Simulation summary

Compound, Case, Functional, Remark, Result
"(100)-oriented Si0.5Ge0.5 with every surface dimer passivated as Si–OH and Ge–H, on alternate sides of the dimer row", "etch step (*GeH)(*Si)2Si(OH) + H2O(g) + H2O(g) → (*Si)2Si(OH)2 + *GeH2 + H2O(g) (H2O breaking the Si-Ge dimer bond, with a second H2O as the proton's relay), 1.22 nm² surface cell, reaction at Si breaking its 2.47 Å bond, initial-state bond distances 1.66 Å (O), 2.35 Å (Si), 2.36 Å (Si) and 2.47 Å (Ge)", r2SCAN+rVV10, this method missed its lab check on barriers; one random arrangement of the alloy, activation barrier (from the adsorbed state) 1.12 eV; transition-state energy (relative to the separated reactants) -0.23 eV; reverse barrier (from the adsorbed products) 1.21 eV
β-Si3N4(0001) with 6.0 NH2 and 6.0 NH per nm², "reaction Al-N-H* + BCl3 → Al-N-BCl2* + HCl (next cycle's ligand exchange; following N-H* + AlMe3 → N-AlMe2* + CH4 and then N-AlMe2* + NH3 → N-AlMe(NH2)* + CH4 and then N-AlMe(NH2)* + NH3 → N-Al(NH2)2* + CH4; the grafted Al is bonded to one N and two NH2 of the surface), 1.50 nm² cell", HSE06-D3(BJ)//r2SCAN+rVV10, r2SCAN+rVV10 missed its lab check on barriers, "activation barrier (from the adsorbed state) 0.80 eV; transition-state energy (relative to the separated reactants) -1.44 eV; reverse barrier (from the adsorbed products) 0.04 eV; overall barrier (largest rise from any state to a later one, desorption included) 1.33 eV"
α-cristobalite SiO2(101) with 4.9 single silanols per nm², "reaction Ge-O-H* + GaMe3 → Ge-O-GaMe2* + CH4 (next cycle's ligand exchange; following O-H* + GeCl4 → O-GeCl3* + HCl and then O-GeCl3* + H2O → O-GeCl2(OH)* + HCl and then O-GeCl2(OH)* + H2O → O-GeCl(OH)2* + HCl and then O-GeCl(OH)2* + H2O → O-Ge(OH)3* + HCl; the grafted Ge is bonded to one O of the surface), 1.63 nm² cell", rev-vdW-DF2//r2SCAN+rVV10, r2SCAN+rVV10 missed its lab check on barriers, "activation barrier (from the adsorbed state) 0.67 eV; transition-state energy (relative to the separated reactants) -0.01 eV; reverse barrier (from the adsorbed products) 1.45 eV; overall barrier (largest rise from any state to a later one, desorption included) 0.67 eV"
"Ge(100)-(2×1), with one H on each dimer atom", "reaction Ge-H* + Hf(NMe2)4 → Ge-NMe2* + HfH(NMe2)3 (ligand's swap with surface hydrogen), 1.28 nm² cell", ωB97M-V//r2SCAN+rVV10, not checked against measurements; a lower path may exist, activation barrier (largest rise from a minimum to a saddle) 1.05 eV; transition-state energy (relative to the separated reactants) 0.25 eV; reverse barrier (largest rise from a minimum to a saddle) 0.36 eV
(2×1) Si(100) with one fluorine atom chemisorbed on each atom of the surface dimers, "etch step (*O)(*Si)(*SiF)SiF + HF(g) → (*O)(*Si)SiF2 + *SiHF (HF breaking the Si-Si dimer bond; O inserted in one of its back bonds), simulation cell of 1.18 nm²", RPBE//r2SCAN+rVV10, r2SCAN+rVV10 missed its lab check on barriers, activation barrier (from the adsorbed state) 1.49 eV
uncovered monoclinic HfO2 (-111), "ligand transfer O* + TaF5 → O-TaF4* + F*, which hands F to a top Hf atom (originally bonded to 6 O), surface area of 1.31 nm² per cell", RPBE//r2SCAN+rVV10, not checked against measurements; a higher saddle may lie on the way, activation barrier (from the adsorbed state) 1.06 eV; transition-state energy (relative to the separated reactants) -0.74 eV; reverse barrier 0.52 eV
bare rutile SnO2(110), "ligand transfer O* + NbCl5 → O-NbCl4* + Cl*, which hands Cl to a top Sn atom (originally bonded to 5 O), 1.29 nm² cell", r2SCAN+rVV10, not checked against measurements; no saddle was found; sensitive to the slab's thickness, activation barrier (from the start of the path) 0.00 eV
adsorbate-free NiO(100), "ligand transfer O* + SF4 → O-SF3* + F*, which hands F to a top Ni atom (originally bonded to 5 O), surface area of 1.38 nm² per cell", rev-vdW-DF2//r2SCAN+rVV10, not checked against measurements; a lower path may exist, activation barrier (from the adsorbed state) 0.40 eV; transition-state energy (relative to the separated reactants) -0.40 eV; reverse barrier 0.37 eV; overall barrier (largest rise from any state to a later one) 0.40 eV